First-principles data

At the DFT (r2SCAN) level, KAlSe2 (space group I-42d) shows a heat of formation of -1.30 eV atom⁻¹.
At the DFT (r2SCAN) level, Ti2Si (space group P4/nmm) shows a heat of formation of -0.66 eV atom⁻¹.